Simulation summary

[r2SCAN meta-GGA] strontium orthogermanate in P2_1/c, (010) slab, outermost layer a half layer of Sr, subsurface O, from the bulk band edges: E_vac − E_VBM = 4.73 eV
[HSE06 hybrid DFT] monoclinic zinc molybdate, (111) slab, outermost layer O, subsurface O, from the bulk band edges: E_vac − E_VBM = 8.63 eV
[HSE06 hybrid DFT] GdPS in Pnma, (001) slab, outermost layer S, subsurface S and Gd, from the bulk band edges: E_vac − E_VBM = 5.80 eV
[HSE06 hybrid DFT] SbSiSe3 in R-3, (0001) surface, ending in 3 Se over Si, from the bulk band edges: E_vac − E_VBM = 5.25 eV
[r2SCAN meta-GGA] SrLa2Ta2N6 in I4/mmm, (001) slab, outermost layer a half layer of Sr, subsurface 2 N, from the bulk band edges (remark: The ionisation energy lies outside the usual range, so it may be wrong): E_vac − E_VBM = 1.24 eV
[HSE06 hybrid DFT] MgZn3O4 in Cm, (10-1) surface, ending in MgZnO2 over Zn2O2, from the bulk band edges: E_vac − E_VBM = 6.54 eV
[HSE06 hybrid DFT] SbB2O4F in P3_2, (10-10) slab, outermost layer O, subsurface SbF, from the bulk band edges: E_vac − E_VBM = 8.01 eV
[r2SCAN meta-GGA] KGeON in Pca2_1, (120) slab, outermost layer K (out of KGe), subsurface O, N, Ge (out of KGe) and K, from the bulk band edges: E_vac − E_VBM = 4.13 eV